First-principles data

Ag2BiSbO4 (C2) (cell parameters taken from K2BiSbO4) was studied in DFT (r2SCAN), where its min. optical phonon freq. at Γ (imag. as negative) equals 45.42 1/cm, its orientationally averaged electronic relative permittivity ε_r,∞ equals 5.070 and its static refractive index n(0) averaged over directions equals 2.252.
Within DFT (PBEsol), Si2CO6 (C2) (biaxial ε_∥ = +1.5%, (001) plane) is found to have a min. optical phonon freq. at Γ (imag. as negative) of 124.8 1/cm, an orientationally averaged electronic relative permittivity ε_r,∞ of 2.766 and a static refractive index n(0) averaged over directions of 1.663.
Within DFT (PBEsol), FeAlGe (I4mm) is found to have a min. optical phonon freq. at Γ (imag. as negative) of 202.8 1/cm.
Within r2SCAN+rVV10, Ca2CrO3I (P4/nmm) is found to have a min. optical phonon freq. at Γ (imag. as negative) of 14.22 1/cm.
Within SevenNet-0+D3(BJ) (machine-learned potential), H4GeNBr3 (R3) is found to have a min. optical phonon freq. at Γ (imag. as negative) of 35.86 1/cm.
Within DFT (PBEsol), Y2ScAlO6 (R-3) (+1.6% uniaxial strain along [0001]) is found to have a min. optical phonon freq. at Γ (imag. as negative) of 119.2 1/cm, an orientationally averaged electronic relative permittivity ε_r,∞ of 4.478, a static refractive index n(0) averaged over directions of 2.116 and an optical anisotropy Δn (n_e − n_o) of -0.130.
C28H22O2S4 (P21/c) (under 4 GPa pressure) was studied in r2SCAN+D3(BJ), where its min. optical phonon freq. at Γ (imag. as negative) equals 11.14 1/cm.
Cd2CrAl3O8 (R-3m) was studied in PET-OMat-S (machine-learned potential), where its min. optical phonon freq. at Γ (imag. as negative) equals 131.8 1/cm.